{"compound": "SiO2 on the polar planes of SiC (4H polytype, model 3)", "system": "C atom (bonded to 1 F at 1.43 Å and 3 Si at 1.89 to 1.91 Å; bonded to the added F; 0.7 Å into the 4H-SiC from the interface at the C face (000-1) of 4H-SiC) at a C dangling bond (backed by three Si) with added F (charge 0; at the interface at the C face (000-1) of 4H-SiC) in a stack", "method": "HSE", "remark": "one small model of the interface", "intrinsic-atomic-orbital (IAO) charge of C (ground state) [e]": -0.49}